According to B3LYP-D4/C-PCM with no outer waters, [In(C6H5O2)(H2O)5]²⁺(aq) (octahedral, singlet, ligand bound by 1 phenolic O, protonated at phenolic O; ligand, in any protonation state: catecholate) has a bond length from In to the ligand's phenolic O of 2.070 Å, a shortest bond length from In to water of 2.216 Å and a longest bond length from In to water of 2.241 Å.